Simulation summary

- SiH3SiH2SiH2 adsorbed on Si-terminated IrSi(011) (axes b < a < c) precovered with 4.4 PF3 per nm², A = 1.57 nm²: optB88-vdW//rev-vdW-DF2 (remark: the same calculation in rev-vdW-DF2 missed its lab check on clean surfaces) formation energy w.r.t. SiH4(g) + H2(g) -0.52 eV
- CCF3 adsorbed on O-precovered Ir(111) with 5.8 O atoms per nm², A = 1.03 nm²: r2SCAN+rVV10//rev-vdW-DF2 (remark: the same calculation in rev-vdW-DF2 missed its lab check on clean surfaces) formation energy referenced to gas-phase CH4, HF and H2 3.28 eV, shift in adsorption energy vs. the clean surface (positive if weaker) 0.49 eV
- interstitial O near the interface of SiO2 on the polar faces of 4H-SiC, 0.6 Å into the amorphous SiO2 from interface 2, the C face, (000-1), of 4H-SiC against SiO2, bonded to 1 C + 2 Si at charge +2, bonded to 2 Si at charge -2, Fermi level at the VBM of 4H-SiC, against O2 molecules: HISS (remark: one site in one model; not checked against measurements) defect formation energy in charge state +1 -1.63 eV, defect formation energy in charge state 0 -2.52 eV, defect formation energy in charge state -1 0.93 eV, defect formation energy in charge state -2 4.10 eV
- RuO(cymene) adsorbed on Ru(10-15) precovered with 8.9 O per nm², 1.69 nm² cell, cymene: p-cymene: r2SCAN+rVV10//rev-vdW-DF2 (remark: the same calculation in rev-vdW-DF2 missed its lab check on clean surfaces; the layer rearranges into a higher form than its reference, and a lower one may exist; the layer has a lower arrangement that the search missed; the search may have missed a lower arrangement of the layer) reaction energy to form it from solid ruthenium and gaseous CH4, H2O and H2 7.98 eV